First-principles data

r2SCAN predicts that monoclinic Cu7Mg3Si4 (space group C2/m, #12) has an unscreened free-electron (Drude) plasma energy of 5.26 eV, a minimum Drude plasma frequency over polarization directions of 4.38 eV, an energy of the lowest plasmon mode of 16.33 eV, a LSPR quality factor −ε′/ε″ (λ = 633 nm) of 0.29, an opaque-surface solar absorptance α_sol of 36 % and a T_lum (film thickness 10 nm) of 24 %.
r2SCAN gives tetragonal Zn9Ir2La (space group I41/amd, #141) an unscreened free-electron (Drude) plasma energy of 3.38 eV, a minimum Drude plasma frequency over polarization directions of 3.31 eV, an energy of the lowest plasmon mode of 13.80 eV, a LSPR quality factor −ε′/ε″ (λ = 633 nm) of 0.34, an opaque-surface solar absorptance α_sol of 36 % and a T_lum (film thickness 10 nm) of 23 %.
r2SCAN gives hexagonal IrSc6P2 (space group P-62m, #189) an unscreened free-electron (Drude) plasma energy of 2.02 eV, a minimum Drude plasma frequency over polarization directions of 1.44 eV, an energy of the lowest plasmon mode of 15.08 eV, a LSPR quality factor −ε′/ε″ (λ = 633 nm) of 0.23, an opaque-surface solar absorptance α_sol of 50 % and a T_lum (film thickness 10 nm) of 43 %.
r2SCAN predicts that Ni2SbTe (space group Pbcm) has an unscreened free-electron (Drude) plasma energy of 4.38 eV, a minimum Drude plasma frequency over polarization directions of 4.13 eV, an energy of the lowest plasmon mode of 17.97 eV, a LSPR quality factor −ε′/ε″ (λ = 633 nm) of 0.77, an opaque-surface solar absorptance α_sol of 33 % and a T_lum (film thickness 10 nm) of 36 %.
r2SCAN gives Zr5In2C3 (space group R-3m) an unscreened free-electron (Drude) plasma energy of 3.56 eV, a minimum Drude plasma frequency over polarization directions of 1.43 eV, an energy of the lowest plasmon mode of 15.78 eV, an opaque-surface solar absorptance α_sol of 49 %, a T_lum (film thickness 10 nm) of 25 % and a hyperbolic bandwidth of 0.00 eV.
r2SCAN predicts that rhombohedral Cr3Ta2Si (space group R-3m, #166) has an unscreened free-electron (Drude) plasma energy of 3.10 eV, an energy of the lowest plasmon mode of 21.86 eV, an opaque-surface solar absorptance α_sol of 39 %, a T_lum (film thickness 10 nm) of 15 %, a hyperbolic bandwidth of 0.00 eV and a mean imaginary part of the interband dielectric function from 800 to 2500 nm of 50.
r2SCAN predicts that cubic ZnNiCoHf (space group F-43m, #216) has an unscreened free-electron (Drude) plasma energy of 3.88 eV, an energy of the lowest plasmon mode of 14.93 eV, an opaque-surface solar absorptance α_sol of 45 %, a T_lum (film thickness 10 nm) of 24 % and a mean imaginary part of the interband dielectric function from 800 to 2500 nm of 31.
r2SCAN gives BaMg2PtZn (space group I4mm) an unscreened free-electron (Drude) plasma energy of 4.47 eV, a minimum Drude plasma frequency over polarization directions of 4.38 eV, an energy of the lowest plasmon mode of 7.48 eV, a LSPR quality factor −ε′/ε″ (λ = 633 nm) of 1.0, an opaque-surface solar absorptance α_sol of 30 % and a T_lum (film thickness 10 nm) of 38 %.
r2SCAN gives Cu7Al3 (space group C2/m) an unscreened free-electron (Drude) plasma energy of 8.22 eV, a minimum Drude plasma frequency over polarization directions of 7.74 eV, an energy of the lowest plasmon mode of 17.23 eV, a LSPR quality factor −ε′/ε″ (λ = 633 nm) of 0.43, an opaque-surface solar absorptance α_sol of 25 % and a T_lum (film thickness 10 nm) of 31 %.
r2SCAN predicts that monoclinic Au4CuPd2 (space group C2/m, #12) has an unscreened free-electron (Drude) plasma energy of 6.41 eV, a minimum Drude plasma frequency over polarization directions of 5.69 eV, a LSPR quality factor −ε′/ε″ (λ = 633 nm) of 0.52, an opaque-surface solar absorptance α_sol of 33 %, a T_lum (film thickness 10 nm) of 31 % and a hyperbolic bandwidth of 0.00 eV.
r2SCAN+rVV10 gives rhombohedral BiScYTe (space group R3m, #160) an unscreened free-electron (Drude) plasma energy of 2.18 eV, a minimum Drude plasma frequency over polarization directions of 1.67 eV, an energy of the lowest plasmon mode of 15.28 eV, an onset of interband transitions of 0.40 eV, an opaque-surface solar absorptance α_sol of 61 % and a T_lum (film thickness 10 nm) of 40 %.
r2SCAN predicts that tetragonal SnRu5Ti4 (space group P4/mmm, #123) has an unscreened free-electron (Drude) plasma energy of 3.10 eV, a minimum Drude plasma frequency over polarization directions of 1.01 eV, an energy of the lowest plasmon mode of 14.01 eV, an opaque-surface solar absorptance α_sol of 44 %, a T_lum (film thickness 10 nm) of 12 % and a hyperbolic bandwidth of 0.16 eV.
r2SCAN predicts that CaIn15Sn4 (space group P4/mmm) has an unscreened free-electron (Drude) plasma energy of 5.90 eV, a minimum Drude plasma frequency over polarization directions of 5.35 eV, an energy of the lowest plasmon mode of 11.44 eV, a LSPR quality factor −ε′/ε″ (λ = 633 nm) of 1.8, an opaque-surface solar absorptance α_sol of 13 % and a T_lum (film thickness 10 nm) of 13 %.
r2SCAN predicts that rhombohedral Zn3Ni3Ge (space group R-3m, #166) has an unscreened free-electron (Drude) plasma energy of 5.38 eV, a minimum Drude plasma frequency over polarization directions of 5.32 eV, an energy of the lowest plasmon mode of 14.51 eV, a LSPR quality factor −ε′/ε″ (λ = 633 nm) of 0.56, an opaque-surface solar absorptance α_sol of 35 % and a T_lum (film thickness 10 nm) of 38 %.
r2SCAN predicts that monoclinic Au2MgCa8 (space group C2/m, #12) has an unscreened free-electron (Drude) plasma energy of 2.64 eV, a minimum Drude plasma frequency over polarization directions of 2.40 eV, an energy of the lowest plasmon mode of 4.23 eV, a photon-energy span of the clear window above the plasmon of 0.00 eV, a LSPR quality factor −ε′/ε″ (λ = 633 nm) of 1.3 and an opaque-surface solar absorptance α_sol of 28 %.
r2SCAN predicts that CmPd3 (space group Pm-3m) has an unscreened free-electron (Drude) plasma energy of 4.60 eV, an energy of the lowest plasmon mode of 1.01 eV, a photon-energy span of the clear window above the plasmon of 0.00 eV, an opaque-surface solar absorptance α_sol of 54 %, a T_lum (film thickness 10 nm) of 32 % and a mean imaginary part of the interband dielectric function from 800 to 2500 nm of 4.7.
r2SCAN gives ScMn3Si2 (space group P6/mmm) an unscreened free-electron (Drude) plasma energy of 2.63 eV, an energy of the lowest plasmon mode of 17.87 eV, an opaque-surface solar absorptance α_sol of 47 %, a T_lum (film thickness 10 nm) of 21 % and a mean imaginary part of the interband dielectric function from 800 to 2500 nm of 28.
r2SCAN predicts that Mg4Au3Zn (space group P4/mmm) has an unscreened free-electron (Drude) plasma energy of 8.25 eV, a minimum Drude plasma frequency over polarization directions of 7.99 eV, an energy of the lowest plasmon mode of 8.52 eV, a LSPR quality factor −ε′/ε″ (λ = 633 nm) of 2.7, an opaque-surface solar absorptance α_sol of 13 % and a T_lum (film thickness 10 nm) of 23 %.
r2SCAN predicts that tetragonal AlVGe (space group P4/nmm, #129) has an unscreened free-electron (Drude) plasma energy of 2.76 eV, a minimum Drude plasma frequency over polarization directions of 1.80 eV, an energy of the lowest plasmon mode of 18.37 eV, an opaque-surface solar absorptance α_sol of 52 %, a T_lum (film thickness 10 nm) of 26 % and a hyperbolic bandwidth of 0.00 eV.
r2SCAN predicts that TiMnCo2Rh2Al2 (space group P-4m2) has an unscreened free-electron (Drude) plasma energy of 2.28 eV, a minimum Drude plasma frequency over polarization directions of 1.60 eV, an energy of the lowest plasmon mode of 17.55 eV, an opaque-surface solar absorptance α_sol of 48 %, a T_lum (film thickness 10 nm) of 17 % and a hyperbolic bandwidth of 0.00 eV.
r2SCAN gives orthorhombic Al3AgCa4 (space group Pmm2, #25) an unscreened free-electron (Drude) plasma energy of 3.75 eV, a minimum Drude plasma frequency over polarization directions of 1.51 eV, an energy of the lowest plasmon mode of 11.32 eV, a LSPR quality factor −ε′/ε″ (λ = 633 nm) of 0.72, an opaque-surface solar absorptance α_sol of 34 % and a T_lum (film thickness 10 nm) of 39 %.
r2SCAN predicts that tetragonal Zn2PtMg (space group I4/mmm, #139) has an unscreened free-electron (Drude) plasma energy of 6.71 eV, a minimum Drude plasma frequency over polarization directions of 5.40 eV, an energy of the lowest plasmon mode of 15.31 eV, an opaque-surface solar absorptance α_sol of 38 %, a T_lum (film thickness 10 nm) of 20 % and a hyperbolic bandwidth of 0.00 eV.
r2SCAN predicts that Ca2Rh3Ge (space group R-3m) has an unscreened free-electron (Drude) plasma energy of 4.14 eV, a minimum Drude plasma frequency over polarization directions of 3.70 eV, an energy of the lowest plasmon mode of 10.77 eV, a LSPR quality factor −ε′/ε″ (λ = 633 nm) of 0.33, an opaque-surface solar absorptance α_sol of 38 % and a T_lum (film thickness 10 nm) of 23 %.
r2SCAN predicts that Zn2InAl (space group R-3m) has an unscreened free-electron (Drude) plasma energy of 9.41 eV, a minimum Drude plasma frequency over polarization directions of 6.83 eV, an energy of the lowest plasmon mode of 12.43 eV, a LSPR quality factor −ε′/ε″ (λ = 633 nm) of 0.63, an opaque-surface solar absorptance α_sol of 16 % and a T_lum (film thickness 10 nm) of 8 %.
r2SCAN predicts that orthorhombic Al3Ir2NiTiHf2 (space group Amm2, #38) has an unscreened free-electron (Drude) plasma energy of 1.63 eV, a minimum Drude plasma frequency over polarization directions of 0.75 eV, an energy of the lowest plasmon mode of 18.19 eV, an opaque-surface solar absorptance α_sol of 43 %, a T_lum (film thickness 10 nm) of 20 % and a hyperbolic bandwidth of 0.00 eV.
r2SCAN gives Rh5Ga6 (space group Immm) an unscreened free-electron (Drude) plasma energy of 4.27 eV, a minimum Drude plasma frequency over polarization directions of 3.35 eV, an energy of the lowest plasmon mode of 18.83 eV, a LSPR quality factor −ε′/ε″ (λ = 633 nm) of 0.26, an opaque-surface solar absorptance α_sol of 44 % and a T_lum (film thickness 10 nm) of 32 %.
r2SCAN predicts that monoclinic InAu4 (space group P21/c, #14) has an unscreened free-electron (Drude) plasma energy of 5.85 eV, a minimum Drude plasma frequency over polarization directions of 5.09 eV, a LSPR quality factor −ε′/ε″ (λ = 633 nm) of 0.86, an opaque-surface solar absorptance α_sol of 28 %, a T_lum (film thickness 10 nm) of 28 % and a hyperbolic bandwidth of 0.00 eV.
r2SCAN predicts that tetragonal IrRhFe6 (space group P4/mmm, #123) has an unscreened free-electron (Drude) plasma energy of 5.27 eV, an energy of the lowest plasmon mode of 15.69 eV, a LSPR quality factor −ε′/ε″ (λ = 633 nm) of 0.19, an opaque-surface solar absorptance α_sol of 38 %, a T_lum (film thickness 10 nm) of 21 % and a hyperbolic bandwidth of 0.00 eV.
r2SCAN gives tetragonal Ga2Ru3Nb (space group P4/mmm, #123) an unscreened free-electron (Drude) plasma energy of 4.57 eV, a minimum Drude plasma frequency over polarization directions of 4.04 eV, an energy of the lowest plasmon mode of 21.47 eV, an opaque-surface solar absorptance α_sol of 47 %, a T_lum (film thickness 10 nm) of 16 % and a hyperbolic bandwidth of 0.00 eV.
r2SCAN predicts that orthorhombic GaAg2Ca6 (space group Fmmm, #69) has an unscreened free-electron (Drude) plasma energy of 3.04 eV, a minimum Drude plasma frequency over polarization directions of 2.37 eV, an energy of the lowest plasmon mode of 3.53 eV, a photon-energy span of the clear window above the plasmon of 0.00 eV, a LSPR quality factor −ε′/ε″ (λ = 633 nm) of 1.9 and an opaque-surface solar absorptance α_sol of 29 %.
r2SCAN predicts that orthorhombic InBa2Si (space group Amm2, #38) has an unscreened free-electron (Drude) plasma energy of 1.79 eV, a minimum Drude plasma frequency over polarization directions of 1.03 eV, an energy of the lowest plasmon mode of 10.00 eV, an opaque-surface solar absorptance α_sol of 58 %, a T_lum (film thickness 10 nm) of 31 % and a hyperbolic bandwidth of 0.05 eV.
r2SCAN gives tetragonal Cu2Ni5Nb (space group I4/mmm, #139) an unscreened free-electron (Drude) plasma energy of 3.12 eV, a minimum Drude plasma frequency over polarization directions of 2.86 eV, an energy of the lowest plasmon mode of 11.95 eV, a LSPR quality factor −ε′/ε″ (λ = 633 nm) of 0.25, an opaque-surface solar absorptance α_sol of 35 % and a T_lum (film thickness 10 nm) of 15 %.